Calculated properties

When the Cd$_2$ZnS$_2$Se (100) surface in I$\bar{4}$m2, #119 (film thickness 4.1 Å) is calculated with DFT-PBEsol, the specific surface energy is 0.34 J m-2.